HSE06 ΔSCF on r²SCAN+rVV10 geometries run on hydroxylated monoclinic ZrO2 (-111) facet with 4.5 μ-OH groups per nm², N atom (bonded to H and 2 C) of intact adsorbed imidazole, adsorbed at an areal density of 0.75/nm² (remark: not checked against measurements) finished: core-level N 1s binding-energy shift (relative to N bonded to H and 2 C in gaseous imidazole) = -0.14 eV
r²SCAN ΔSCF on HSE06 geometries run on coherently strained Al0.25Ga0.75N on GaN(0001), N atom (bonded to 1 H at 1.00 Å and 3 Ga at 1.95 Å; bonded to the added H; 1.2 Å into the Al0.25Ga0.75N from the interface at the Ga face (0001) of GaN) at interstitial H (charge +1; 0.2 Å into the Al0.25Ga0.75N from the interface at the Ga face (0001) of GaN) in a stack (remark: atoms' shifts narrowly missed their lab check; one small model of the interface; the alloy is an ordered stand-in; includes this model's interface dipole) finished: N 1s binding energy minus its average over interior sites of the GaN without the defect = 1.28 eV
r²SCAN ΔSCF on r²SCAN+rVV10 geometries run on amorphous HfO2 with 6.7 OH per nm², N atom (in C4H12HfN2; bonded to 2 C and Hf, and to Hf of the surface) of the adsorbed product of the step O-H* + O-Hf(NMe2)3* → (O)2Hf(NMe2)2* + HNMe2 (earlier: Hf(NMe2)4 binds at O-H and loses NMe2 as HNMe2), coverage 0.84 per nm² (remark: not checked against measurements; one small patch, and a learned potential made the glass; the product may have lower forms) finished: N 1s binding energy minus that of N bonded to 2 C and one Hf in Hf(NMe2)4 gas = -0.73 eV, nitrogen 1s chemical shift (initial-state part, relative to nitrogen bonded to 2 C and Hf in TDMAH vapour) = 0.22 eV, final-state relaxation part of the N 1s chemical shift relative to N bonded to 2 C and one Hf in an isolated Hf(NMe2)4 molecule = -0.95 eV
HSE06 ΔSCF run on SiO2 on Si3N4, N atom (bonded to 3 Si at 1.73 to 1.85 Å; 2.6 Å from the defect's centre; 1.1 Å into the amorphous Si3N4 from the interface) at an O vacancy (charge 0; 0.4 Å into the amorphous SiO2 from the interface) in a stack (remark: atoms' shifts narrowly missed their lab check; one small model of the interface) finished: N 1s core-electron binding energy shift (ΔCEBE), zeroed at the interior average of the amorphous Si3N4 film without the defect = 0.62 eV
HSE06 ΔSCF on r²SCAN+rVV10 geometries run on clean AlN(10-10), N atom (in C9H17HfN2; bonded to 2 C and Hf, and to Al of the surface; one of 2 alike) of reacted HfCp(NMe2)3 (split into C9H17HfN2 (on Al and N) and C2H6N (on Al)), adsorbed at an areal density of 0.59/nm² (remark: not checked against measurements; other products may be lower) finished: N 1s core-level shift (CLS) vs. N bonded to 2 C and Hf in gas-phase CpHf(NMe2)3, averaged over 3 such atoms = 0.90 eV
r²SCAN ΔSCF on r²SCAN+rVV10 geometries run on hydroxylated α-cristobalite SiO2(101) (single silanols, 4.9 OH/nm²), N atom (in C11H24N3Zr; bonded to 2 C and Zr; accepting an H bond from O; one of 2 alike) of reacted ZrCp(NMe2)3 (turned into C11H24N3Zr (with H from the slab, on O)), adsorbed at an areal density of 0.61/nm² (remark: not checked against measurements; other products may be lower) finished: N 1s core-level shift (CLS) vs. gas-phase CpZr(NMe2)3 N bonded to 2 C and Zr, mean of 3 alike atoms = 0.26 eV, initial-state part of the N 1s shift (relative to N bonded to 2 C and Zr in gaseous ZrCp(NMe2)3, a mean over 3 such atoms) = 0.81 eV, final-state (screening) part of the N 1s shift (relative to N bonded to 2 C and Zr in gaseous ZrCp(NMe2)3, a mean over 3 such atoms) = -0.55 eV
HSE06 ΔSCF on r²SCAN+rVV10 geometries run on β-Si3N4(0001) with 6.0 NH2 and 6.0 NH per nm², N atom (in C2H10N3Si; bonded to 2 C and Si) of the adsorbed product of the step N-SiH(NMe2)2* + N2H4 → N-SiH(NMe2)(NHNH2)* + HNMe2 (earlier: SiH(NMe2)3 binds at N-H and loses NMe2 as HNMe2), coverage 0.67 per nm² (remark: not checked against measurements; the product may have lower forms) finished: N 1s core-level shift (CLS) referenced to N with 2 C and one Si as bonded neighbors in the free tris(dimethylamino)silane (3DMAS) molecule = -1.01 eV
r²SCAN ΔSCF on r²SCAN+rVV10 geometries run on clean cubic TaN(100) in a distorted geometry, N atom (bonded to 2 C and Sn, and to Ta of the surface; one of 2 alike) of intact adsorbed Sn(NMe2)4, adsorbed at an areal density of 0.65/nm² (remark: not checked against measurements; the thin slab distorts; the surface is metastable, as it has a lower form; the slab is probably too thin, so it may be 0.4 eV off; at best metastable, as a reacted form is lower) finished: work-function-corrected N 1s binding energy shift (adsorbate-free surface Φ added) from N bonded to 2 C and Sn in tetrakis(dimethylamido)tin(IV) vapour = -0.56 eV, initial-state ΔBE of N 1s (reference: N bonded to 2 C and Sn in Sn(NMe2)4 vapor, work function of the adsorbate-free surface added) = 1.61 eV, final-state (screening) part of the N 1s shift (relative to N bonded to 2 C and Sn in gaseous Sn(NMe2)4, after adding the adsorbate-free surface's work function) = -2.17 eV
HSE06 ΔSCF on r²SCAN geometries run on wurtzite gallium mononitride, Sc–vacancy defect pair (Sc_Ga–V_N), charge +1, atom: N with 3 Ga at 1.95 Å and 1 Sc at 2.06 Å, 2.1 Å from the defect (remark: such values missed their lab check) finished: change in nitrogen 1s binding energy from its perfect-crystal value = 0.08 eV
PBEsol ΔSCF on HSE06 geometries run on Si2N2O on Si(001), N atom (bonded to 4 Si at 1.84 to 1.88 Å; 1.8 Å from the defect's centre; 2.9 Å into the amorphous Si2N2O from the interface) at a Si dangling bond (backed by two N and one O) (charge +1; 3.6 Å into the amorphous Si2N2O from the interface) in a stack (remark: atoms' shifts narrowly missed their lab check; one small model of the interface) finished: N 1s core-level shift relative to the same atom in the defect-free structure = 1.88 eV, N 1s binding-energy shift excluding final-state screening, vs. the same atom with no defect = 2.01 eV, final-state contribution to the N 1s core-level shift relative to the same atom without the defect = -0.13 eV